First-principles data

Compound  Method  Remark  Rate constant k_hop(100 °C) per path, easiest direction [s⁻¹]  Rate constant k_hop(250 °C) per path, easiest direction [s⁻¹]  Rate constant k_hop(400 °C) per path, easiest direction [s⁻¹]
a single Ag adatom on Rh(111) under 1.5% of biaxial tension  transition-state theory on r²SCAN+rVV10 with PBEsol's prefactor  not checked against measurements; the slab's magnetism may be an artefact; only a scale, as the barrier is under 3 kT  8e+10  1.8e+11  2.8e+11